DFT results

* FeGe2Mn3 [Amm2, No. 38], (100) slab, slab: large: RPBE DFT-RPBE adsorption energy E_ads of H -0.25 eV, DFT-RPBE adsorption energy E_ads of S -1.90 eV, ΔE_H* − ΔE_S* (RPBE) 1.65 eV